{"compound": "amorphous In-Ga-Zn-O (In:Ga:Zn = 1:4:1)", "system": "O atom (neighbours Ga at 1.83 Å (which has 4 O), Ga at 1.88 Å (5 O), Ga at 1.95 Å (5 O)), non-defective cell, melt-quench realization 4, spectrum broadened by 1 eV, photon energies calibrated using the experimental ZnO peak", "method": "r2SCAN with half a core hole", "remark": "not checked against measurements; a learned potential made the glass", "absolute height of the 1st of 2 peaks in the oxygen K-edge absorption spectrum [Mb]": 0.74, "O K-edge XANES peak height (absolute cross section, 2nd of 2 peaks) [Mb]": 1.03}
{"compound": "NH3 adsorbed on Mo(110) precovered with 2.3 acac per nm²", "system": "1.75 nm² cell, acac: acetylacetonate", "method": "RPBE//rev-vdW-DF2", "remark": "the same calculation in rev-vdW-DF2 missed its lab check on clean surfaces; the layer has a lower arrangement that the search missed", "adsorption energy (negative values indicate binding) [eV]": -0.41}